θ-TaN(0001), with a full layer of NH in the places of the next N; PBEsol on r2SCAN+rVV10 geometries (remark: an idealized termination); electron work function 2.9 eV
Ni2Al3(11-21) in P-3m1, outer planes as cut: Al/Ni/Al/Ni at depths of 0.0/0.4/0.7/0.9 Å, axes: 4.0 × 4.0 × 4.9 Å; RPBE//rev-vdW-DF2 (remark: not checked against measurements); electron work function 4.4 eV
(110) facet of Pt; RPBE; electron work function 5.1 eV
nickel monoaluminide in Pm-3m, (5 4 -1) surface plane, stepped surface with (110) terraces, unreconstructed; LDA on rescaled PBEsol geometries (remark: not checked against measurements); electron work function 4.9 eV
W(110) with Sb in a quarter of its top layer; RPBE (remark: the added element's arrangement is assumed); electron work function 4.2 eV
scandium monosilicide(131) in Cmcm, outer planes as cut: Sc/Sc/Si2/Sc at depths of 0.0/1.4/1.7/2.1 Å, axes: 4.0 × 9.9 × 3.7 Å; optB88-vdW//rev-vdW-DF2 (remark: not checked against measurements); electron work function 3.1 eV
rhodium silicide(111) in Pnma, outer planes as cut: Rh/Rh/Si/Rh at depths of 0.0/0.2/1.1/1.2 Å, axes: 5.6 × 3.1 × 6.4 Å; rev-vdW-DF2 (remark: not checked against measurements); electron work function 4.7 eV
Rh2Si in Pnma, (102) surface, outer planes as cut: Rh/Rh/Rh/Rh at depths of 0.0/0.1/0.3/0.7 Å, axes: 5.5 × 3.9 × 7.4 Å; r2SCAN+rVV10//rev-vdW-DF2 (remark: not checked against measurements); electron work function 4.6 eV
iridium in Fm-3m, (5 -1 1) surface plane, stepped surface with (100) terraces, unreconstructed; RPBE on rescaled PBEsol geometries (remark: not checked against measurements); electron work function 5.2 eV
titanium disilicide(010) in Fddd, outer planes as cut: Si/Ti/Si/Si at depths of 0.0/0.7/1.4/2.1 Å, axes: 4.8 × 8.3 × 8.5 Å; optB88-vdW//rev-vdW-DF2 (remark: not checked against measurements); electron work function 4.7 eV [observed: TiSi2 (Fddd): work function 3.95 eV]
Al3Ta in I4/mmm, (103) surface, outer planes as cut: Al/Al/Al/Ta at depths of 0.0/0.6/1.1/1.7 Å, axes: 3.8 × 3.8 × 8.6 Å; RPBE//rev-vdW-DF2 (remark: not checked against measurements); electron work function 3.8 eV [observed: Al3Ta (phase not stated): work function 3 eV (1500 K, approximate)]
zirconium trialuminide(101) in I4/mmm, outer planes as cut: Al/Al/Al/Al at depths of 0.0/0.5/1.0/1.5 Å, number 2 by rising energy of 2 such terminations, which differ deeper down, axes: 4.0 × 4.0 × 17.3 Å; rev-vdW-DF2 (remark: not checked against measurements); electron work function 4.2 eV [observed: ZrAl3 (phase not stated): work function 3.31 eV (1400 K, approximate)]
titanium mononitride(311) in Fm-3m, 15.3 Å thick slab with N- and Ti-terminated faces, cleaved between planes 0.64 Å apart, relaxed in a (1×1) surface cell; r2SCAN (remark: r2SCAN probably overstates the clean faces' magnetism); electron work function (on the side cut with N outermost) 4.4 eV; electron work function (on the side cut with Ti outermost) 3.5 eV
cobalt disilicide(153), unreconstructed fluorite lattice, miscut from (111), terraces capped by a whole Si-Co-Si triple layer, energetically preferred edge in PBEsol with chemical potentials halfway between their limits, 5-coordinate Si as the most undercoordinated atom, 1 additional Si atom per repeat compared with the bulk and terraces; RPBE on rescaled PBEsol geometries (remark: not checked against measurements); electron work function 4.8 eV
nickel monosilicide(001) in Pnma, outer planes as cut: Ni/Ni/Si/Si at depths of 0.0/0.7/1.3/2.2 Å, axes: 5.2 × 3.4 × 5.6 Å; rev-vdW-DF2 (remark: not checked against measurements); electron work function 4.5 eV [observed: NiSi (Pnma): work function 4.82 eV]
Mo5Si3 in I4/mcm, (100) surface, outer planes as cut: Mo2/Mo2Si2/Mo2/Si2 at depths of 0.0/0.7/1.5/2.4 Å, axes: 9.7 × 9.7 × 4.9 Å; RPBE//rev-vdW-DF2 (remark: not checked against measurements); electron work function 4.1 eV